DFT results

the reaction CH3OH* → CH2OH* + H* on Ru(10-15) precovered with 0.6 cymene per nm² (1.69 nm² cell, cymene: p-cymene) was studied in optB88-vdW//rev-vdW-DF2 (remark: the same calculation in rev-vdW-DF2 missed its lab check on clean surfaces' barriers; the search may have missed a lower arrangement of the layer; any barrier to entering the layer is left out), where its transition-state level on the energy profile, with the gas-phase reactant as zero equals -0.49 eV.